Simulation summary

[rev-vdW-DF2//r2SCAN+rVV10] amorphous SiO2 with 4.1 OH per nm², reaction O-[C3H9Si]* + MoO2Br2 → O-MoOBr2(O[C3H9Si])* at a full inhibitor layer of (dimethylamino)trimethylsilane (bound by SiMe3(NMe2) + H* → SiC3H9* + C2H7N; 2.8 per nm²), 1.45 nm² cell (remark: not checked against measurements; one patch of a glass that a learned potential made; the slab has a lower form): saddle-point energy relative to the isolated reactants = 1.33 eV, E_TS − E_IS, with the adsorbed state as initial state (IS) = 1.70 eV, reaction energy before product desorption, relative to the separated reactants = -0.07 eV